| Crystal | Symmetry | System | Method | net spin moment [μB per atom] |
|---|---|---|---|---|
| WV2O6 | P42/mnm | (100) surface, 9.3 Å film | DFT (PBEsol) | 0.33 |
| RuIr2Co2 | - | (0001) slab, film thickness ~10 Å, plane indexed on the ordered lattice, Rh replacing the outermost Ir atoms | PBEsol+SOC | 0.83 |
| MnNi3 | P6_3/mmc, no. 194 | (0001) face, 4.0-Å-thick slab | AM05 | 1.38 |
| CoGe | R-3m, no. 166 | - | MS2 | 0.45 |